{"compound": "YSc2Al9", "space_group": "#65", "method": "phonons alone in r2SCAN, at 300 K", "electron MFP at 300 K (r²SCAN, incl. SOC correction if any) [nm]": 20.6, "resistivity due to electron-phonon scattering at 300 K [μΩ cm]": 7.40}
{"compound": "TiSe3", "space_group": "#11", "method": "Boltzmann transport with scattering in proportion to the density of states (r2SCAN's bands fitted to HSE06's, with spin-orbit coupling)", "thermopower of the undoped material at 600 K with DOS-proportional scattering [uV/K]": 52, "Seebeck coefficient at 600 K and an electron concentration of 10²¹ cm⁻³ with a scattering rate proportional to the density of states [uV/K]": -60, "thermopower at 600 K for hole doping of 10²¹ cm⁻³ in the DOS scattering model [uV/K]": 50}
{"compound": "TaTe", "space_group": "P4/nmm", "method": "r2SCAN+D4", "mass per unit volume [g/cm³]": 10.64, "decomposition energy (negative if stable) [meV/atom]": 231, "DOS at the Fermi level [per eV per atom]": 0.66}
{"compound": "Hf3Ti2Nb5O15N5", "space_group": "P21", "method": "HSE", "ΔH_f [eV atom⁻¹]": -2.6}
{"compound": "Li3Nd2BiTe2O12", "space_group": "#142", "method": "r²SCAN", "remark": "4f levels left out", "theoretical band-gap energy [eV]": 3.7}
{"compound": "Zr3TiNb4O12N4", "space_group": "#8", "method": "HSE", "net magnetization [μ_B/atom]": 0.0}
{"compound": "ScVB4", "space_group": "P6/mmm", "method": "r²SCAN", "ρ(300 K) for 8 nm × 8 nm wire from r2SCAN [μΩ cm]": 23.5}
{"compound": "GePo", "space_group": "#198", "method": "r2SCAN+rVV10", "volume per atom [Å³ per atom]": 29}